Simulation summary

With r2SCAN+rVV10 with HSE06 band edges, we obtain for Pm-3m Na3OCl(110) on P-4m2 InGaSb2(100) [zincblende (110)], fit 2 a valence-band edge of Na3OCl above that of InGaSb2 of -3.18 eV and a conduction-band edge of Na3OCl above that of InGaSb2 of 0.369 eV.